Computed values

PBEsol gives Si₃CO₈ [C2] a volume of 14 Å³ per atom.

r²SCAN+D3(BJ) predicts that orthorhombic perovskite YInO₃ (biaxially strained by +1.6% in the (010) plane, cell otherwise fixed) has an energy relative to the unstrained cell of 8.511 meV/atom and a mean in-plane stress, positive in tension of 6.385 GPa.

HSE06 gives YAlO₂S [P4mm] a volume of 15 Å³ per atom.

r2SCAN predicts that TiVMo₂O₆ [R3] (biaxially strained by +3.6% in the (0001) plane, cell otherwise fixed) (remark: doubtful: the cells may be in different spin or electronic states, so their differences needn't come from the stated change) has a density of states within about 0.2 eV of the Fermi level of 0.291 states/eV per atom, a spin polarisation near the Fermi level of 45.51 %, a largest spin moment on one atom of 1.611 μB, an energy relative to the unstrained cell of 85.79 meV/atom and a mean in-plane stress, positive in tension of 12.32 GPa.

r2SCAN predicts that AlCo₃Pt₂ [P2/m] (lattice fixed to that of FeCo₃Pt₂) has a magnetic moment of 1.0 μB per atom.

rev-vdW-DF2 predicts that Ti₂Ge [I4/mcm] (lattice fixed to that of Hf₂Ge) has a lowest optical phonon at the zone centre (negative if imaginary) of 63.05 cm⁻¹.

MACE-MPA-0 (machine-learned potential) predicts that NbTaW [Imma] has a volume of 18 Å³ per atom.

HSE06 predicts that Ba3BSbO3 [P63/mmc] has a calculated band gap of 2.4 eV.